Relaxed structures from a DFT study of a free-standing 0.65 nm thick (11-20) film of MoP (P-6m2); 4 atomic layers, with 5.6 H atoms/nm² adsorbed in an ordered layer on the top face

They can include metastable forms, forms that only their symmetry keeps from distorting, and reference structures, such as a clean host or a free molecule. Many lattices were held, and may come from another functional.

A film (1 H, 4 Mo and 4 P atoms), relaxed in PBEsol:
9
Lattice="3.1801 0 0 0 5.6048 0 0 0 19.9" pbc="T T F"
P 1.566 4.874 7.46
Mo 3.158 3.097 7.891
Mo 3.158 0.088 9.2
P 1.566 1.954 9.22
Mo 3.146 2.965 10.782
P 1.571 4.79 10.773
Mo 3.173 0.185 12.194
P 1.569 1.961 12.411
H 0.308 4.434 13.229

A film (1 H, 4 Mo and 4 P atoms), relaxed in PBEsol:
9
Lattice="3.1801 0 0 0 5.6048 0 0 0 19.9" pbc="T T F"
P 1.546 4.663 7.392
Mo 3.137 2.9 7.75
P 1.546 1.782 9.106
Mo 3.136 5.533 9.083
Mo 3.136 2.767 10.691
P 1.546 4.595 10.688
Mo 3.136 0.168 11.989
P 1.546 1.945 12.44
H 1.548 2.799 13.594

A film (1 H, 4 Mo and 4 P atoms), relaxed in PBEsol:
9
Lattice="3.1801 0 0 0 5.6048 0 0 0 19.9" pbc="T T F"
P 1.605 4.703 7.274
Mo 0.015 2.92 7.704
P 1.605 1.759 9.008
Mo 0.015 5.5 9.016
Mo 0.015 2.71 10.61
P 1.605 4.551 10.57
Mo 0.015 0.02 12.021
P 1.605 1.854 12.31
H 1.605 5.002 12.974

A film (1 H, 4 Mo and 4 P atoms, net moment 0.5 μB), relaxed in r2SCAN:
9
Lattice="3.1801 0 0 0 5.6048 0 0 0 19.9" pbc="T T F"
P 1.605 4.709 7.241
Mo 0.015 2.901 7.651
P 1.605 1.763 8.978
Mo 0.015 5.491 9.007
Mo 0.015 2.715 10.593
P 1.605 4.562 10.586
Mo 0.015 0.011 12.067
P 1.605 1.864 12.319
H 1.605 5.002 13.043

A film (1 H, 4 Mo and 4 P atoms), relaxed in PBEsol:
9
Lattice="3.1801 0 0 0 5.6048 0 0 0 19.9" pbc="T T F"
P 1.693 4.789 7.28
Mo 0.103 3.038 7.819
Mo 0.103 0.02 9.037
P 1.693 1.871 9.121
P 1.693 4.631 10.528
Mo 0.103 2.78 10.765
Mo 0.103 5.564 12.003
P 1.693 1.67 12.334
H 0.103 3.72 12.447

A film (1 H, 4 Mo and 4 P atoms), relaxed in r2SCAN:
9
Lattice="3.1801 0 0 0 5.6048 0 0 0 19.9" pbc="T T F"
P 1.693 4.788 7.234
Mo 0.103 3.027 7.787
Mo 0.103 0.014 9.018
P 1.693 1.875 9.112
P 1.693 4.643 10.535
Mo 0.103 2.781 10.773
Mo 0.103 5.556 12.028
P 1.693 1.663 12.37
H 0.103 3.738 12.477
